Simulation summary

Task: estimate the PBEsol ΔSCF on r²SCAN+rVV10 geometries result for a surface W atom (bonded to 10 W, and to O of the adsorbate; 0.1 Å above the adsorbate-free surface's top heavy atom; one of 2 alike) beside intact adsorbed tricarbonyl(2,3-dimethylbutadiene)ruthenium on clean W(110) surface (coverage 0.88 per nm²) (remark: its lab check passed, but had no case like this; at best metastable, as a reacted form is lower).
Answer: core-level W 4f7/2 binding energy (from the Fermi level, calibrated to one measured line) 31.37 eV and core-level W 4f7/2 binding-energy shift (relative to the substrate's own line) -0.03 eV